Simulation summary

| formula | space group | theory | mean density of states in a window of roughly ±0.2 eV centred on EF [states/eV per atom] |
|---|---|---|---|
| IrO2 | P42/mnm | optB88-vdW | 0.498 |